Calculated properties

compound  case  theory  remark  result
nitrogen-doped t-HfO2 (P42/nmc), anion-site dopant fraction 3.12%, compensating oxygen-vacancy fraction 1.56% of O sites  clamped to the polar phase's (111) plane at +2% biaxial strain, in its own lowest orientation, Hf32O61N2 cell  PBEsol  the same calculation in r2SCAN+rVV10 missed its lab check; the tetragonal cell is distorted, and is tetragonal only on average  mean static permittivity (at fixed strain) 28.3; static permittivity normal to the film (at fixed strain, with its fourfold axis at about 55° to the film's normal) 26.1; lowest principal static permittivity (at fixed strain) 21.5; middle principal static permittivity (at fixed strain) 30.7; highest principal static permittivity (at fixed strain) 32.7
clean TiN (100) facet  reaction [C5H7O2]* + Mo(MeCp)(CO)2(NO) → [C5H7O2]Mo(MeCp)(CO)(NO)* + CO (Mo(MeCp)(CO)2(NO) = dicarbonyl(methylcyclopentadienyl)(nitrosyl)molybdenum) at a full inhibitor layer of acetylacetone (enol) (bound by Hacac → C5H7O2* + ½ H2; 3.4 per nm²), 1.78 nm² cell, gas at 10 Pa  transition-state theory on rev-vdW-DF2//r2SCAN+rVV10  not checked against measurements; from a constrained structure, not a true saddle; its electronic state is in doubt; the final products' energy is unknown; with estimated vibrations  log10 of the net rate per site in s⁻¹, ignoring competing reactions (150 °C) -47.2; log10 of the net rate per site in s⁻¹, ignoring competing reactions (250 °C) -38.9; log10 of the net rate per site in s⁻¹, ignoring competing reactions (350 °C) -33.2
4H-SiC  (H_i + H_i) complex, net spin 1 μB at charge -1 and 0 μB at charge -2  DD-r2SCAN  one charge is never the lowest (negative U); the pair isn't bound at some charges; such values missed their lab check  vertical emission energy if radiative (electron capture at charge -1) 1.03 eV; vertical photoionization energy (electron release from charge -2) 2.43 eV; vertical emission energy if radiative (hole capture at charge -2) 1.08 eV; vertical photoionization energy (hole release from charge -1) 2.47 eV
gas-phase reaction Ti2F8 → 2 TiF4  -  r2SCAN-D4//PBE0-D3(BJ)  not checked against measurements  dissociation enthalpy at 298 K 37.1 kJ/mol
InP  (B_In + H_i) complex, in its lowest form at each charge  HSE06  -  lowest principal value of the elastic dipole (positive if it expands the crystal) (charge -1, Fermi level at the valence band top) -14.6 eV; middle principal value of the elastic dipole (positive if it expands the crystal) (charge -1, Fermi level at the valence band top) -14.6 eV; highest principal value of the elastic dipole (positive if it expands the crystal) (charge -1, Fermi level at the valence band top) -3.8 eV
[Ni(C2H3O2)2(H2O)3] dissolved in water  octahedral, triplet, ligand bound by 3 carboxyl O; ligand, in any protonation state: acetate  ωB97M-V/SMD//B3LYP-D4 with 12 explicit outer waters  -  total intrinsic atomic orbital charge on the outer waters -0.03 e
zinc-blende BN  point defect As_N, charge +2, no free-carrier scattering, 1e20 defects/cm³  HSE06 (partly with r2SCAN force constants) + T-matrix and Boltzmann transport  the same calculation in r2SCAN missed its lab check on dopants that give free carriers; the defect's scattering is probably a little low; rough, as its electronic state depends on the k-points; the force constants are rough  mean phonon-defect scattering rate (3 THz) 1.3 ns⁻¹; mean phonon-defect scattering rate (4 THz) 5.6 ns⁻¹; mean phonon-defect scattering rate (6 THz) 210 ns⁻¹; mean phonon-defect scattering rate (8 THz) 450 ns⁻¹; mean phonon-defect scattering rate (12 THz) 180 ns⁻¹; mean phonon-defect scattering rate (16 THz) 190 ns⁻¹
bare Mo(110)  C atom (bonded to H and 2 C, and to 3 Mo of the surface) of intact adsorbed Pt(MeCp)Me3, coverage 0.89 per nm²  PBEsol ΔSCF on r2SCAN+rVV10 geometries  its lab check passed, but had no case like this; partly dissociated, with a bond stretched by over 18%  core-level C 1s binding energy (from the Fermi level, calibrated to one measured line) 284.52 eV